Calculated properties

| Formula | Case | Functional | Remark | Result |
|---|---|---|---|---|
| isolated system of two neutral vanadium atoms | lowest electronic state found, head-on collision, by centre-of-mass energy | scalar-relativistic ωB97M-V | not checked against measurements | minimum interatomic separation R_min in a collision at 1000 eV 0.500 angstrom; minimum interatomic separation R_min in a collision at 3000 eV 0.3345 angstrom |
| neutral Ni atom interacting with a neutral Tc atom in vacuum | lowest electronic state found, head-on collision, by centre-of-mass energy | scalar-relativistic Hartree-Fock | not checked against measurements | minimum interatomic separation R_min in a collision at 10 eV 1.640 angstrom; minimum interatomic separation R_min in a collision at 30 eV 1.312 angstrom; minimum interatomic separation R_min in a collision at 100 eV 1.028 angstrom; minimum interatomic separation R_min in a collision at 300 eV 0.807 angstrom; minimum interatomic separation R_min in a collision at 1000 eV 0.603 angstrom; minimum interatomic separation R_min in a collision at 3000 eV 0.4269 angstrom |
| neutral Ba atom interacting with a neutral Re atom in vacuum | lowest electronic state found, head-on collision, by centre-of-mass energy | scalar-relativistic LDA | not checked against measurements | minimum interatomic separation R_min in a collision at 300 eV 1.010 angstrom; minimum interatomic separation R_min in a collision at 1000 eV 0.760 angstrom; minimum interatomic separation R_min in a collision at 3000 eV 0.562 angstrom |
| neutral Sc atom interacting with a neutral Te atom in vacuum | lowest electronic state found, head-on collision, by centre-of-mass energy | scalar-relativistic PBE0 | not checked against measurements | minimum interatomic separation R_min in a collision at 1000 eV 0.608 angstrom; minimum interatomic separation R_min in a collision at 3000 eV 0.4199 angstrom |
| an isolated pair of neutral B and Ni atoms | lowest electronic state found, head-on collision, by centre-of-mass energy | scalar-relativistic ωB97M-V | not checked against measurements | minimum interatomic separation R_min in a collision at 1000 eV 0.3179 angstrom; minimum interatomic separation R_min in a collision at 3000 eV 0.196 angstrom |
| neutral Cl atom interacting with a neutral Ga atom in vacuum | lowest electronic state found, head-on collision, by centre-of-mass energy | scalar-relativistic r²SCAN | not checked against measurements | minimum interatomic separation R_min in a collision at 1000 eV 0.505 angstrom; minimum interatomic separation R_min in a collision at 3000 eV 0.3345 angstrom |
| an isolated pair of neutral Ga and Hf atoms | lowest electronic state found, head-on collision, by centre-of-mass energy | scalar-relativistic r²SCAN | not checked against measurements; lacks spin-orbit coupling, which matters here | minimum interatomic separation R_min in a collision at 1 eV 1.992 angstrom; minimum interatomic separation R_min in a collision at 3 eV 1.858 angstrom; minimum interatomic separation R_min in a collision at 10 eV 1.630 angstrom; minimum interatomic separation R_min in a collision at 30 eV 1.384 angstrom; minimum interatomic separation R_min in a collision at 100 eV 1.111 angstrom |
| neutral Rh atom interacting with a neutral Pd atom in vacuum | lowest electronic state found, head-on collision, by centre-of-mass energy | scalar-relativistic LDA | not checked against measurements | minimum interatomic separation R_min in a collision at 1000 eV 0.694 angstrom; minimum interatomic separation R_min in a collision at 3000 eV 0.4972 angstrom |